Calculated properties

Compound  Symmetry  System  Method  50% quantile of the κL-weighted phonon frequency distribution for a 100 nm grain size [cm-1]  90% quantile of the κL-weighted phonon frequency distribution for a 100 nm grain size [cm-1]
monoclinic BiInSeS2  P21/m  300 K  r2SCAN+rVV10  35  115
ν-dysprosium borate  P-1  300 K  r²SCAN  68  218
defect chalcopyrite cadmium gallium selenide  I-4  600 K  r2SCAN+rVV10  38  76
defect chalcopyrite CdIn2Te4  I-4  at 600 K  r2SCAN+rVV10  29  53
rhombohedral Cs2Cd(SeO3)2  R-3m  300 K  r²SCAN  49  199
PbB2O3F2  P31m  at 300 K  r²SCAN  167  577
monoclinic CrW2Te2Se4  Pc  600 K  r2SCAN+rVV10  71  111
orthorhombic BaSrSiO4  P212121  300 K  r²SCAN  57  231
CrP2Se6  R3  at 300 K  r2SCAN+rVV10  42  107
Sr6InCr(BO3)6  R-3  at 600 K  r2SCAN+U  58  165
tetragonal RbGdTe4  P4/nbm  300 K  r2SCAN+rVV10  39  82
cubic cobalt(II) orthosilicate  Fd-3m  600 K  r2SCAN+U  116  286
Sr2Cu(BO3)2  C2/m  at 600 K  r²SCAN  86  364
sarcopside-type Co3(PO4)2  P21/c  at 300 K  r2SCAN+U  79  194
triclinic BaSi7P10  P1  300 K  r²SCAN  92  226
orthorhombic InSbS4  Imma  600 K  r²SCAN  46  144
orthorhombic HgZn3Te4  Pmn21  300 K  r2SCAN+rVV10  47  91
monoclinic SrZnAs2O7  P21/c  300 K  r²SCAN  52  153
orthorhombic Ba2BiInS5  Cmc21  600 K  r2SCAN+rVV10  40  107
orthorhombic nickel monosilicide  Pmmn  300 K  r²SCAN  121  208
HfZrGe2O8  I-4m2  at 600 K  r²SCAN  94  357
trigonal Ag2FeInO4  P-3m1  600 K  r2SCAN+U  98  236
monoclinic TaNbO2N2  C2/m  600 K  r²SCAN  87  456
monoclinic Cu2NiSnO4  P2/m  300 K  r2SCAN+U  103  229
PrP5  P21/m  at 600 K  r²SCAN  67  160
rhombohedral GdBiO3  R-3  300 K  r²SCAN  51  263
rhombohedral GdCuO2  R-3m  300 K  r²SCAN  60  157
trigonal BiGeSbO6  P-31c  300 K  r²SCAN  95  355
orthorhombic YMgScSe4  Imma  300 K  r2SCAN+rVV10  52  151
monoclinic Sr2MnMoO6  -  300 K  r2SCAN+U  66  252
triclinic Ca3Mg2Fe(CO3)6  P-1  300 K  r2SCAN+U  87  199
triclinic SrCaFe(PO4)2  P-1  600 K  r2SCAN+U  54  231